{"formula": "M-phase (P21/c) ZrO2 (-111) film with 6 layers of metal ions and vacuum on both sides", "case": "clean film with 2 Y on the Zr sublattice and 1 O vacancy per cell (A = 44 Å²), Y in the second-outermost cation layer", "xc": "PBEsol on r2SCAN+rVV10 geometries", "remark": "the same calculation in r2SCAN+rVV10 missed its lab check; includes a move of the O vacancy to the surface", "segregation energy from the film's middle (negative if favorable) [eV per Y]": -0.506}